Q: What does r²SCAN give for orthorhombic In2BSbAs2 in Imm2 (+0.5% uniaxial strain along [100])?
A: The maximum distance from As to its first-shell neighbors is 2.606 angstrom and the strain averaged over the two transverse directions is -0.123 %.

Task: estimate the HSE06 result for ZrTaRu2 in P4/mmm (-1.2% uniaxial strain along [100]).
Answer: computed bandgap 0.0 eV

Q: What does HSE06 give for tetragonal TiCr2Co9 in P4/mmm (remark: doubtful: a missing or small moment may come from starting with too little spin, or none)?
A: The formation enthalpy is 0.7 eV atom⁻¹.

Q: What does r²SCAN give for tetragonal MnPt5Sb in P4/mmm?
A: The V/N is 17 Å³/atom.

Task: estimate the PBEsol result for monoclinic Al2TaC2 in C2/c.
Answer: bulk modulus B 179 GPa

Q: What does r²SCAN give for tetragonal MnCr3Ga4 in P4/mmm?
A: The density of states N(E) averaged over approximately EF ± 0.2 eV is 0.407 states/eV per atom, the spin polarisation in the vicinity of the Fermi level is -39.89 % and the largest local magnetic moment (spin contribution) is 2.785 μB.

Task: estimate the PET-OMat-S (machine-learned potential) result for orthorhombic CoRhAg14 in Cmmm.
Answer: bulk modulus B 97 GPa

Task: estimate the PET-OMAD-S (machine-learned potential) result for Ta2TiSi2C5 in P3m1 (P3m1 order with 20% unlike pairs).
Answer: V/N 12 Å³/atom

As measured, AgAlS2 (chalcopyrite, I-42d) has a band gap of 3.13 eV.
Q: What does AM05 give for orthorhombic AgAlS2 in Ama2?
A: The computed bandgap is 0.3 eV.

Task: estimate the MACE-MPA-0 (machine-learned potential) result for monoclinic Nb2V2Cr6CoNi in P2/m.
Answer: formation enthalpy 0.0 eV atom⁻¹

Q: What does HSE06 give for Nb3Co2Mo2 in R-3m?
A: The V/N is 16 Å³/atom.

Q: What does r²SCAN give for HfMo5 in Cmmm?
A: The bulk modulus B is 234 GPa.

Q: What does SG4 give for Ti6CuTe2 in P-62m (on the lattice of Zr6CuTe2)?
A: The density of states N(E) averaged over approximately EF ± 0.2 eV is 1.017 states/eV per atom.

Task: estimate the PBEsol result for monoclinic Al8N2AsP3Sb2 in C2.
Answer: V/N 19 Å³/atom

Task: estimate the PET-OMat-S (machine-learned potential) result for tetragonal In4PAsSb2 in I-42m.
Answer: bulk modulus B 44 GPa

Q: What does HSE06+D3(BJ) give for trigonal LaHBrI in P3m1?
A: The computed minimum direct energy gap is 4.346 eV.

Q: What does PBEsol give for rhombohedral Pd3Pt2Ni3 in R3m (at 16 GPa)?
A: The ΔV/V is -5.872 %.

Task: estimate the BLYP result for PtGe3Ni2Si3 in Amm2 (at 8 GPa) (remark: doubtful).
Answer: density of states N(E) averaged over approximately EF ± 0.2 eV 0.368 states/eV per atom

Q: What does PBEsol give for KS8 in C2/m (at 1.5 GPa)?
A: The V/N is 23 Å³/atom.

Task: estimate the PBEsol result for tetragonal Ta3Sb4 in I4/mmm (on the lattice of Zr3Sb4).
Answer: density of states N(E) averaged over approximately EF ± 0.2 eV 0.548 states/eV per atom

Q: What does r²SCAN give for rhombohedral Ca4As2ClI in R3m (R3m order with 10% unlike pairs)?
A: The computed bandgap is 0.0 eV.

Task: estimate the PBEsol result for rhombohedral Sc4PdPt2Ga in R-3m (-0.75% uniaxial strain along [0001]).
Answer: density of states N(E) averaged over approximately EF ± 0.2 eV 0.613 states/eV per atom, strain energy per atom 0.525 meV per atom and uniaxial normal stress (compression negative) -1.196 GPa

Q: What does WC give for rhombohedral Sn3CuNi2 in R-3c (on the lattice of Sn3CuAg2)?
A: The density of states N(E) averaged over approximately EF ± 0.4 eV is 0.646 states/eV per atom.

Task: estimate the PBEsol result for cubic TiFeCoGa in F-43m.
Answer: density of states N(E) averaged over approximately EF ± 0.2 eV 0.192 states/eV per atom, mean Fermi velocity ⟨vF⟩ 2.351 10⁵ m/s, arithmetic mean of the Voigt and Reuss shear moduli 124.3 GPa, VRH-averaged elastic modulus E 312.7 GPa, C11 364.1 GPa and C12 141.2 GPa

Q: What does LDA give for orthorhombic Hf4TiV in Amm2 (remark: doubtful: it includes the strain energy of another functional's geometry)?
A: The formation enthalpy is 0.2 eV atom⁻¹.

Task: estimate the TASK result for rock-salt NaF in Fm-3m (+1.6% biaxial strain in the (001) plane).
Answer: harmonic mean of the directional hole effective masses 3.402 mₑ

Task: estimate the TM result for monoclinic HfSnS4 in C2/m.
Answer: electron effective mass m* 0.49 mₑ

Task: estimate the HSE06 result for orthorhombic Tl3VO4 in Imm2.
Answer: computed bandgap 3.2 eV

Task: estimate the r²SCAN result for rhombohedral Mg2Mn2S3Se in R-3m (remark: not the ground state).
Answer: formation enthalpy -1.3 eV atom⁻¹

Q: What does r²SCAN+D3(BJ) give for monoclinic As2Te3 (+3% uniaxial strain along [001])?
A: The strain energy per atom is 2.786 meV per atom and the uniaxial normal stress (compression negative) is 1.040 GPa.

Q: What does GW (G₀W₀@r²SCAN) give for tetragonal Ba3HfSnO7 in I4mm?
A: The computed minimum direct energy gap is 4.970 eV.

Task: estimate the LDA result for orthorhombic MnFe2Al3 in Cmmm (at 4 GPa).
Answer: magnetization M 0.5 μB/atom